DFT results

When Cd substituting for Pt in L12 Fe3Pt (space group Pm-3m) (1 in 8) is calculated with PBEsol, the density of states within about 0.4 eV of the Fermi energy is 1.204 states/eV per atom, the spin polarization ratio near the Fermi energy is -28.56 %, the total spin magnetic moment of the cell is 63.75 μ_B and the highest spin moment of any atom is 2.630 μ_B.
When a neutral vacant Al site (site 1 of 7) in GaAl7N7As (space group #6) (32-atom cell) is calculated with r2SCAN (remark: doubtful: the moment doesn't fit the electron count, so bands are partly filled on this k-mesh), the total spin magnetic moment of the cell is 1.999 μ_B and the highest spin moment of any atom is 0.428 μ_B.
We ran r2SCAN on Co5Te6 (space group #148) (remark: doubtful: a missing or small moment may come from starting with too little spin, or none) and found that its single-crystal elastic constant C33 is 135.9 GPa and its single-crystal elastic constant C44 is 52.78 GPa.
When NiAgIn2 (space group #44) is calculated with mBEEF, the density of states within about 0.2 eV of the Fermi energy is 0.427 states/eV per atom and the mean Fermi speed is 7.481 10⁵ m/s.